Computed values

formula, symmetry, functional, formation enthalpy [eV/atom], experiment
Nb2Ir6B, Fm-3m, DFT-r2SCAN, -0.54, -
TaWC2, R3m, DFT-r2SCAN, -0.28, -
NiAs-type NiSb, -, DFT-r2SCAN, -0.26, "formation enthalpy = -66.2 kJ/mol, or -0.343 eV/atom (γ)"
As2TeSe2, Cm, HSE06+D3, -0.01, -